compound; theory; remark; result
ScSe(100) on CaSb2O6(10-12); r2SCAN+rVV10 with HSE06 band edges; this method failed a lab check: a barrier's change between two metals on one substrate; "barrier height ΦBn 0.191 eV; barrier height ΦBp 4.61 eV"
Fm-3m Li2O(111) on Fm-3m BaO(100); r2SCAN+rVV10 with HSE06 band edges; -; "ΔEv (film relative to the substrate) -0.743 eV; ΔEc (film relative to the substrate) 2.70 eV"
Hf2Ge(112)/HoHg(111) junction; r2SCAN+rVV10; -; "ideal work of separation 3.04 J/m^2; shortest distance across the interface 2.76 Å; contact potential Vc 0.923 eV"
Fm-3m Cu(111) on C2/m Ga2O3(100); r2SCAN+rVV10; -; "shortest distance across the interface 2.25 Å; interfacial dipole energy 0.479 eV"
TaSi2(10-10) on Li3NbO4(110); r2SCAN+rVV10 with HSE06 band edges; this method failed a lab check: a barrier's change between two metals on one substrate; "barrier height ΦBn 0.745 eV; barrier height ΦBp 4.74 eV"
monolayer YOBr stacked on monolayer Bi2Se3; HSE06 with r2SCAN's spin-orbit shift; -; "computed bandgap of the bottom layer 0.915 eV; computed bandgap of the top layer 5.89 eV"
KTa0.5Nb0.5O3/K0.5Na0.5NbO3 on GdScO3(001); a dielectric-dependent hybrid + SOC; this method failed a lab check: barrier for electrons; ΔEc (second layer relative to the first layer) -0.199 eV
P63/mmc Ti(0001) on Fm-3m CaF2(111); r2SCAN+rVV10; -; "shortest distance across the interface 2.11 Å; interfacial dipole energy 2.42 eV"